Relaxed structures from a DFT study of CH2 adsorbed on Ru(0001) precovered with 5.9 Cl per nm²

They can include metastable forms and reference structures, such as a clean host or a free molecule. Learned potentials proposed many of the starting structures, and made any amorphous part.

A slab (CCl6H2Ru64), relaxed in rev-vdW-DF2 with the first 32 atoms held:
73
Lattice="10.8425 0 0 -5.4212 9.3898 0 0 0 22.5" pbc="T T F"
Ru 0 1.565 6
Ru 2.711 1.565 6
Ru 5.421 1.565 6
Ru 8.132 1.565 6
Ru -1.355 3.912 6
Ru 1.355 3.912 6
Ru 4.066 3.912 6
Ru 6.777 3.912 6
Ru -2.711 6.26 6
Ru 0 6.26 6
Ru 2.711 6.26 6
Ru 5.421 6.26 6
Ru -4.066 8.607 6
Ru -1.355 8.607 6
Ru 1.355 8.607 6
Ru 4.066 8.607 6
Ru 1.355 0.783 8.138
Ru 4.066 0.783 8.138
Ru 6.777 0.783 8.138
Ru 9.487 0.783 8.138
Ru 0 3.13 8.138
Ru 2.711 3.13 8.138
Ru 5.421 3.13 8.138
Ru 8.132 3.13 8.138
Ru -1.355 5.477 8.138
Ru 1.355 5.477 8.138
Ru 4.066 5.477 8.138
Ru 6.777 5.477 8.138
Ru -2.711 7.825 8.138
Ru 0 7.825 8.138
Ru 2.711 7.825 8.138
Ru 5.421 7.825 8.138
Ru 0 1.561 10.282
Ru 2.714 1.557 10.263
Ru 5.419 1.561 10.27
Ru 8.149 1.575 10.28
Ru -1.358 3.916 10.261
Ru 1.348 3.907 10.269
Ru 4.075 3.909 10.259
Ru 6.788 3.907 10.279
Ru -2.693 6.224 10.293
Ru -0.007 6.256 10.277
Ru 2.717 6.267 10.261
Ru 5.422 6.256 10.262
Ru -4.069 8.61 10.273
Ru -1.34 8.608 10.275
Ru 1.361 8.602 10.28
Ru 4.069 8.601 10.263
Ru 9.493 0.722 12.339
Ru 1.38 0.804 12.331
Ru 4.023 0.79 12.331
Ru 6.758 0.795 12.309
Ru 0.008 3.112 12.332
Ru 2.71 3.15 12.304
Ru 5.43 3.125 12.316
Ru 1.399 5.479 12.309
Ru 4.052 5.459 12.306
Ru 6.741 5.506 12.33
Ru -2.716 7.809 12.29
Ru 0 7.809 12.331
Ru 5.434 7.797 12.312
Ru 2.733 7.851 12.329
Ru 8.089 3.101 12.444
Ru -1.314 5.524 12.479
C -1.369 3.886 13.736
H -0.333 3.307 14.076
Cl 6.616 2.397 14.296
Cl 2.754 4.739 14.269
Cl 6.562 6.903 14.311
Cl 2.719 0.758 14.382
Cl -0.703 6.886 14.425
Cl 3.333 8.994 14.392
H -1.73 4.078 14.761

A slab (CCl6H2Ru64), relaxed in rev-vdW-DF2 with the first 32 atoms held:
73
Lattice="10.8425 0 0 -5.4212 9.3898 0 0 0 22.5" pbc="T T F"
Ru 0 1.565 6
Ru 2.711 1.565 6
Ru 5.421 1.565 6
Ru 8.132 1.565 6
Ru -1.355 3.912 6
Ru 1.355 3.912 6
Ru 4.066 3.912 6
Ru 6.777 3.912 6
Ru -2.711 6.26 6
Ru 0 6.26 6
Ru 2.711 6.26 6
Ru 5.421 6.26 6
Ru -4.066 8.607 6
Ru -1.355 8.607 6
Ru 1.355 8.607 6
Ru 4.066 8.607 6
Ru 1.355 0.783 8.138
Ru 4.066 0.783 8.138
Ru 6.777 0.783 8.138
Ru 9.487 0.783 8.138
Ru 0 3.13 8.138
Ru 2.711 3.13 8.138
Ru 5.421 3.13 8.138
Ru 8.132 3.13 8.138
Ru -1.355 5.477 8.138
Ru 1.355 5.477 8.138
Ru 4.066 5.477 8.138
Ru 6.777 5.477 8.138
Ru -2.711 7.825 8.138
Ru 0 7.825 8.138
Ru 2.711 7.825 8.138
Ru 5.421 7.825 8.138
Ru 0.011 1.56 10.279
Ru 2.708 1.568 10.261
Ru 5.413 1.56 10.269
Ru 8.141 1.562 10.259
Ru -1.355 3.908 10.262
Ru 1.373 3.876 10.292
Ru 4.058 3.909 10.277
Ru 6.784 3.92 10.261
Ru -2.708 6.254 10.263
Ru -0.004 6.263 10.272
Ru 2.726 6.261 10.275
Ru 5.427 6.255 10.28
Ru -4.048 8.617 10.28
Ru -1.355 8.604 10.282
Ru 1.359 8.6 10.263
Ru 4.064 8.604 10.27
Ru 4.074 0.765 12.333
Ru 6.776 0.802 12.304
Ru 9.496 0.777 12.316
Ru 5.465 3.132 12.309
Ru 8.118 3.111 12.306
Ru -0.035 3.158 12.329
Ru -1.342 5.45 12.311
Ru 1.35 5.461 12.29
Ru 4.066 5.461 12.331
Ru 6.799 5.504 12.329
Ru -2.705 7.764 12.34
Ru 0.025 7.847 12.331
Ru 2.668 7.832 12.331
Ru 5.403 7.837 12.31
Ru 1.313 0.754 12.443
Ru 2.752 3.177 12.479
C 2.696 1.539 13.737
H 3.733 0.961 14.077
Cl 10.682 0.052 14.297
Cl 6.821 2.394 14.269
Cl -0.202 4.563 14.307
Cl 3.373 4.535 14.426
Cl -3.444 6.647 14.392
Cl 1.365 7.811 14.382
H 2.334 1.73 14.761

A slab (CCl6H2Ru64), relaxed in rev-vdW-DF2 with the first 32 atoms held:
73
Lattice="10.8425 0 0 -5.4212 9.3898 0 0 0 22.5" pbc="T T F"
Ru 0 1.565 6
Ru 2.711 1.565 6
Ru 5.421 1.565 6
Ru 8.132 1.565 6
Ru -1.355 3.912 6
Ru 1.355 3.912 6
Ru 4.066 3.912 6
Ru 6.777 3.912 6
Ru -2.711 6.26 6
Ru 0 6.26 6
Ru 2.711 6.26 6
Ru 5.421 6.26 6
Ru -4.066 8.607 6
Ru -1.355 8.607 6
Ru 1.355 8.607 6
Ru 4.066 8.607 6
Ru 1.355 0.783 8.138
Ru 4.066 0.783 8.138
Ru 6.777 0.783 8.138
Ru 9.487 0.783 8.138
Ru 0 3.13 8.138
Ru 2.711 3.13 8.138
Ru 5.421 3.13 8.138
Ru 8.132 3.13 8.138
Ru -1.355 5.477 8.138
Ru 1.355 5.477 8.138
Ru 4.066 5.477 8.138
Ru 6.777 5.477 8.138
Ru -2.711 7.825 8.138
Ru 0 7.825 8.138
Ru 2.711 7.825 8.138
Ru 5.421 7.825 8.138
Ru 0.001 1.561 10.277
Ru 2.717 1.568 10.269
Ru 5.423 1.561 10.262
Ru 8.145 1.555 10.26
Ru -1.347 3.921 10.282
Ru 1.357 3.898 10.274
Ru 4.068 3.913 10.261
Ru 6.783 3.921 10.266
Ru -2.699 6.26 10.259
Ru -0.03 6.263 10.297
Ru 2.727 6.262 10.272
Ru 5.427 6.26 10.282
Ru -4.053 8.587 10.283
Ru -1.356 8.598 10.276
Ru 1.36 8.607 10.263
Ru 4.068 8.609 10.265
Ru 1.383 0.792 12.309
Ru 4.063 0.776 12.315
Ru 6.777 0.803 12.307
Ru 9.504 0.752 12.332
Ru -0.011 3.14 12.329
Ru 5.442 3.125 12.306
Ru 8.112 3.089 12.307
Ru 2.741 3.161 12.327
Ru 4.078 5.442 12.332
Ru 1.355 5.49 12.291
Ru 6.761 5.477 12.33
Ru 0.044 7.845 12.335
Ru 2.682 7.828 12.311
Ru 5.369 7.845 12.341
Ru -2.707 7.872 12.446
Ru -1.338 5.422 12.48
C -2.725 6.286 13.742
H 7.094 5.69 14.079
Cl 2.823 0.117 14.293
Cl 6.783 2.294 14.269
Cl 1.339 7.311 14.315
Cl -0.456 4.207 14.422
Cl 3.33 4.323 14.378
Cl 4.757 9.042 14.391
H -2.379 6.508 14.765

A slab (CCl6H2Ru64), relaxed in rev-vdW-DF2 with the first 32 atoms held:
73
Lattice="10.8425 0 0 -5.4212 9.3898 0 0 0 22.5" pbc="T T F"
Ru 0 1.565 6
Ru 2.711 1.565 6
Ru 5.421 1.565 6
Ru 8.132 1.565 6
Ru -1.355 3.912 6
Ru 1.355 3.912 6
Ru 4.066 3.912 6
Ru 6.777 3.912 6
Ru -2.711 6.26 6
Ru 0 6.26 6
Ru 2.711 6.26 6
Ru 5.421 6.26 6
Ru -4.066 8.607 6
Ru -1.355 8.607 6
Ru 1.355 8.607 6
Ru 4.066 8.607 6
Ru 1.355 0.783 8.138
Ru 4.066 0.783 8.138
Ru 6.777 0.783 8.138
Ru 9.487 0.783 8.138
Ru 0 3.13 8.138
Ru 2.711 3.13 8.138
Ru 5.421 3.13 8.138
Ru 8.132 3.13 8.138
Ru -1.355 5.477 8.138
Ru 1.355 5.477 8.138
Ru 4.066 5.477 8.138
Ru 6.777 5.477 8.138
Ru -2.711 7.825 8.138
Ru 0 7.825 8.138
Ru 2.711 7.825 8.138
Ru 5.421 7.825 8.138
Ru 0.004 1.564 10.271
Ru 2.718 1.569 10.276
Ru 5.42 1.557 10.283
Ru 8.131 1.562 10.26
Ru -1.359 3.908 10.264
Ru 1.375 3.918 10.284
Ru 4.048 3.926 10.294
Ru 6.794 3.916 10.265
Ru -2.709 6.263 10.275
Ru 0.018 6.256 10.278
Ru 2.718 6.254 10.254
Ru 5.417 6.252 10.28
Ru -4.052 8.6 10.27
Ru -1.355 8.61 10.258
Ru 1.362 8.602 10.276
Ru 4.066 8.599 10.268
Ru 1.349 0.771 12.308
Ru 4.051 0.755 12.329
Ru 6.814 0.794 12.327
Ru 9.494 0.762 12.315
Ru -0.011 3.148 12.31
Ru 8.124 3.086 12.327
Ru 5.424 3.155 12.296
Ru -1.351 5.454 12.308
Ru 6.766 5.474 12.322
Ru -2.685 7.82 12.325
Ru 2.704 7.835 12.328
Ru -0.022 7.858 12.326
Ru 5.446 7.86 12.319
Ru 2.709 3.076 12.361
Ru 1.304 5.46 12.438
Ru 4.109 5.476 12.446
C 2.696 6.249 13.732
H 2.683 7.428 14.076
Cl -0.129 4.648 14.274
Cl 5.53 4.759 14.286
Cl -1.344 8.512 14.288
Cl -5.377 9.336 14.279
Cl 7.556 1.891 14.383
Cl 2.796 2.634 14.64
H 2.687 5.812 14.744

A slab (CCl6H2Ru64), relaxed in rev-vdW-DF2 with the first 32 atoms held:
73
Lattice="10.8425 0 0 -5.4212 9.3898 0 0 0 22.5" pbc="T T F"
Ru 0 1.565 6
Ru 2.711 1.565 6
Ru 5.421 1.565 6
Ru 8.132 1.565 6
Ru -1.355 3.912 6
Ru 1.355 3.912 6
Ru 4.066 3.912 6
Ru 6.777 3.912 6
Ru -2.711 6.26 6
Ru 0 6.26 6
Ru 2.711 6.26 6
Ru 5.421 6.26 6
Ru -4.066 8.607 6
Ru -1.355 8.607 6
Ru 1.355 8.607 6
Ru 4.066 8.607 6
Ru 1.355 0.783 8.138
Ru 4.066 0.783 8.138
Ru 6.777 0.783 8.138
Ru 9.487 0.783 8.138
Ru 0 3.13 8.138
Ru 2.711 3.13 8.138
Ru 5.421 3.13 8.138
Ru 8.132 3.13 8.138
Ru -1.355 5.477 8.138
Ru 1.355 5.477 8.138
Ru 4.066 5.477 8.138
Ru 6.777 5.477 8.138
Ru -2.711 7.825 8.138
Ru 0 7.825 8.138
Ru 2.711 7.825 8.138
Ru 5.421 7.825 8.138
Ru 0.015 1.569 10.265
Ru 2.716 1.556 10.278
Ru 5.428 1.556 10.258
Ru 8.13 1.557 10.281
Ru -1.354 3.906 10.261
Ru 1.353 3.904 10.265
Ru 4.078 3.921 10.274
Ru 6.777 3.912 10.278
Ru -2.715 6.257 10.272
Ru 0.007 6.257 10.267
Ru 2.73 6.264 10.285
Ru 5.422 6.263 10.256
Ru -4.069 8.601 10.276
Ru -1.35 8.614 10.271
Ru 1.367 8.604 10.277
Ru 4.075 8.578 10.291
Ru 1.348 0.774 12.323
Ru 4.08 0.805 12.324
Ru 6.747 0.782 12.331
Ru 9.515 0.768 12.297
Ru -0.041 3.143 12.328
Ru 2.696 3.14 12.307
Ru 5.436 3.089 12.323
Ru 8.161 3.148 12.326
Ru -1.366 5.495 12.311
Ru 1.369 5.452 12.311
Ru 6.782 5.463 12.331
Ru -2.669 7.827 12.321
Ru -0.01 7.816 12.307
Ru 4.025 5.434 12.436
Ru 2.667 7.848 12.358
Ru 5.444 7.867 12.442
C 5.407 6.252 13.725
H 6.422 5.654 14.078
Cl 0.094 0.069 14.287
Cl 5.36 1.616 14.288
Cl 2.605 4.608 14.275
Cl -1.381 7.113 14.279
Cl -1.36 3.27 14.381
Cl 2.32 8.122 14.639
H 5.02 6.471 14.735
